Simulation summary

compound, system, functional, remark, result
C on Si's site with added H near the interface of HfO2/SiO2 on Si0.75Ge0.25(001) strained to Si, "3.1 Å from interface 1 into the Si0.75Ge0.25, whose upper (001) face abuts SiO2", HSE06, one site in one model; this method missed its lab check, "A_iso(29Si) of the atom with the highest spin population, q = 0 -158.1 MHz"
SiFCH3* → CH3* + SiF* on Co/Si-terminated CoSi(100), -, r2SCAN+rVV10//rev-vdW-DF2, the same calculation in rev-vdW-DF2 missed its lab check; the slab's lower magnetic state isn't used, activation energy from the adsorbed reactant 0.76 eV
clean amorphous Al2O3 surface, "reaction AlCl3(py)* + 3 H* (on O) → Al vacancy holding 3 H + AlCl3(py)(g) (py = pyridine) at a top Al atom (originally bonded to 3 O), 1.11 nm^2 surface supercell", ωB97M-V//r2SCAN+rVV10, not checked against measurements; one patch of a glass that a learned potential made, desorption energy of the etching product 2.54 eV
a free-standing (111) film of 5 cation layers cut from polar orthorhombic (Pca21) ZrO2, "polar axis c, with 1 HF taken up on each face per 46 Å² cell", r2SCAN+rVV10, not checked against measurements; includes the effect of the field from its faces' net charge; it may have no barrier to the lower form; only metastable, half the slab's total excess 2D stress along the 7.17 Å lattice vector (tensile positive) 0.93 N/m; excess stress per surface transverse to the 7.17 Å cell edge (positive values tensile) 1.51 N/m; excess shear stress abs(σ12) per slab surface (axis 1 along the 7.17 Å lattice vector) 0.13 N/m
short-circuited TiN(111)/Al0.67Sc0.33N(0001)/TiN(111) capacitor with a wurtzite film and Ti-terminated electrodes, "6-cation-layer film, minority cations ordered in zigzag chains, rocksalt TiN electrodes strained to the film lattice, monodomain with sharp interfaces, at the contact where P points away from the electrode", r2SCAN+rVV10, not checked against measurements; the electrode is strained by up to 5.6%, d(outermost film cations–first electrode plane) 2.47 Å; first-layer buckling of the electrode 0.09 Å; area-normalized Bader charge of the adjacent half-electrode 6.02 e/nm²; average Bader charge of the film's outermost N atoms -2.18 e; maximum height of the film's N atoms above its outermost cation plane 0.86 Å
monoclinic HfO2, "Co substituting for Hf, charge 0, spin 5/2, about C1 symmetry, nucleus: O with 2 Hf at 2.01 to 2.02 Å and 1 Co at 2.06 Å, 2.06 Å from the atom with the most spin", HSE06, "a lower, rearranged state exists", isotropic part of the ¹⁷O hyperfine tensor -10.9 MHz; anisotropic ¹⁷O hyperfine coupling constant b (A∥ = a + 2b) -4.34 MHz; nuclear quadrupole coupling constant of ¹⁷O -1.66 MHz; electric field gradient asymmetry parameter 0.66; integrated spin magnetization in the atom's Voronoi volume 0.126 electrons; net s-electron spin within the atom's projector augmented-wave sphere 0.007 electrons
SiH3(NMe2) adsorbed on bare InP(110), "coverage 0.68 per nm², intact", HSE06-D3//r2SCAN+rVV10, the same calculation in r2SCAN+rVV10 missed its lab check, "electronic adsorption energy ΔE_ads, exothermic negative -1.22 eV"
"W single atom + V_S(top) + V_S(bottom), nearest pair, in free-standing 1T-TiS2 monolayer", -, RPBE on r2SCAN+rVV10 geometries, the same calculation in r2SCAN+rVV10 missed its lab check; the empty opening is metastable; a lower state that displaces an atom of the sheet isn't counted, "binding energy at the most stable site, relative to the free atom (positive = bound) 5.44 eV; lowest-energy-site energy with respect to an adatom on the pristine monolayer -0.39 eV"
aqueous oxidation of the Si-Si bond of SiH2(OH)-SiH2BH3⁻ (a cluster model of boron-doped silicon) by H2O2, "explicit solvation by 3 extra waters, 1 molar etchant, oxidation in more than one elementary step", PBE0-D3(BJ)/SMD//B3LYP-D4, this method missed its lab check, Gibbs free energy barrier at 25 °C (largest rise from the reactants or any preceding minimum) 110.0 kJ mol⁻¹; log10 of the pseudo-first-order Eyring rate constant per bond in s⁻¹ at 25 °C and 1 mol/L etchant -6.5
bare Cu(111) surface, "inhibitor layer of pyridine (bound by pyridine → C5H4N* + ½ H2), lateral cell area 1.48 nm², 0.7 molecules per square nanometre", r2SCAN+rVV10, -, workfunction 4.07 eV
anatase TiO2 with 1 Zr for Ti in 16 formula units, "stress-free, space group P-4m2, the ideal anatase cell's axes a ≤ b", PBEsol, not checked against measurements, cell length a 3.783 Å; lattice parameter b 3.783 Å; unit cell parameter c 9.637 Å; volume per formula unit 34.48 Å^3
gaseous Al(CH3CH(CH2)CH3)Cl2, partial pressure 10 Pa in 100 Pa of N2, unimolecular rate theory on ωB97M(2)//PBE0-D3(BJ), the same calculation in ωB97M-V missed its lab check on main-group rates, "log10 of the total unimolecular decomposition rate constant in s⁻¹ at 100 °C, one-step channels -5.5; log10 of the total unimolecular decomposition rate constant in s⁻¹ at 200 °C, one-step channels -1.7; log10 of the total unimolecular decomposition rate constant in s⁻¹ at 300 °C, one-step channels 0.8; log10 of the total unimolecular decomposition rate constant in s⁻¹ at 400 °C, one-step channels 2.6; temperature giving a total first-order rate constant of 0.01 s⁻¹ for one-step unimolecular decomposition 190 °C"